First-principles data

r2SCAN predicts that Zr5Ge3Si in P6_3/mcm has a reflectance (450 nm) of 46 %, a reflectance (550 nm) of 51 %, a reflectance (633 nm) of 53 % and a reflectance (650 nm) of 53 %.
r2SCAN predicts that Ba3Ru(CN)3 in P63/m has a reflectance (450 nm) of 29 %, a reflectance (550 nm) of 26 %, a reflectance (633 nm) of 26 % and a reflectance (650 nm) of 27 %.
r2SCAN gives Ca8Si11 in Imm2 a reflectance (450 nm) of 42 %, a reflectance (550 nm) of 37 %, a reflectance (633 nm) of 35 % and a reflectance (650 nm) of 35 %.
r²SCAN+rVV10 predicts that PtPSe4 in C2/m has a reflectance (450 nm) of 47 %, a reflectance (550 nm) of 41 %, a reflectance (633 nm) of 40 % and a reflectance (650 nm) of 41 %.
r2SCAN predicts that Mg2NiSi in P6_3/mmc has a reflectance (450 nm) of 48 %, a reflectance (550 nm) of 50 %, a reflectance (633 nm) of 48 % and a reflectance (650 nm) of 48 %.
r2SCAN predicts that Sc2HfCu4Ge4 in Immm has a reflectance (450 nm) of 50 %, a reflectance (550 nm) of 50 %, a reflectance (633 nm) of 48 % and a reflectance (650 nm) of 48 %.
r2SCAN gives Mo2Pt in I4_1/amd a reflectance (450 nm) of 61 %, a reflectance (550 nm) of 63 %, a reflectance (633 nm) of 67 % and a reflectance (650 nm) of 68 %.
r2SCAN gives Mg2RhIn5 in Cmcm a reflectance (450 nm) of 72 %, a reflectance (550 nm) of 75 %, a reflectance (633 nm) of 75 % and a reflectance (650 nm) of 75 %.
r²SCAN+rVV10 predicts that BaPtTe in P-6m2 has a reflectance (450 nm) of 41 %, a reflectance (550 nm) of 45 %, a reflectance (633 nm) of 38 % and a reflectance (650 nm) of 37 %.
r2SCAN predicts that AlB2-type terbium diboride has a reflectance (450 nm) of 26 %, a reflectance (550 nm) of 33 %, a reflectance (633 nm) of 36 % and a reflectance (650 nm) of 36 %.
r2SCAN gives Ti4NbC4 in I4/m a reflectance (450 nm) of 44 %, a reflectance (550 nm) of 46 %, a reflectance (633 nm) of 56 % and a reflectance (650 nm) of 55 %.
r2SCAN predicts that V2Rh3Ir3 in Pm has a reflectance (450 nm) of 72 %, a reflectance (550 nm) of 70 %, a reflectance (633 nm) of 68 % and a reflectance (650 nm) of 68 %.
r2SCAN predicts that CuGaSn in R-3m has a reflectance (450 nm) of 81 %, a reflectance (550 nm) of 82 %, a reflectance (633 nm) of 81 % and a reflectance (650 nm) of 80 %.
r²SCAN+rVV10 predicts that CuC5O2N2H3Br in Pmc2_1 has a reflectance (450 nm) of 10 %, a reflectance (550 nm) of 11 %, a reflectance (633 nm) of 11 % and a reflectance (650 nm) of 11 %.
r2SCAN predicts that Hf2RhGa2 in C2/m has a reflectance (450 nm) of 46 %, a reflectance (550 nm) of 51 %, a reflectance (633 nm) of 56 % and a reflectance (650 nm) of 57 %.
r2SCAN gives Y8IrIn2 in C2/m a reflectance (450 nm) of 45 %, a reflectance (550 nm) of 53 %, a reflectance (633 nm) of 55 % and a reflectance (650 nm) of 55 %.